[Stillinger-Weber (force field)] ZnS in P3m1, -1.6% biaxial strain in the (11-20) plane: E_strain = 3.395 meV per atom, mean in-plane stress (negative in compression) = -1.828 GPa
[HSE06 hybrid DFT] trigonal MoTi₂S₂Se₄ in P3m1, No. 156 (remark: doubtful: it includes the strain energy of another functional's geometry): formation enthalpy = -1.03 eV per atom
[HISS] orthorhombic In₃As₂Sb in Immm, No. 71, (001)-plane biaxial strain: +2%: volume = 24.8 Å³/atom
[r2SCAN+rVV10] rhombohedral ordered PbHgS₀.₅Se₁.₅ in R3m, No. 160: formation enthalpy = -0.30 eV per atom
[MEAM (force field)] tetragonal Co₂Fe₅Mn in I4/mmm, No. 139: volume = 11.7 Å³/atom
[r2SCAN meta-GGA] orthorhombic NbScLu₂O₇ in Cmcm, No. 63: formation enthalpy = -3.52 eV per atom
[PET-OMAD-S (machine-learned potential)] cubic Ga₄As₃Bi in P4̄3m, No. 215: volume = 24.8 Å³/atom
[DFT (PBEsol)] MoW₂S₆, 2D slab: E_vac − E_VBM = 5.78 eV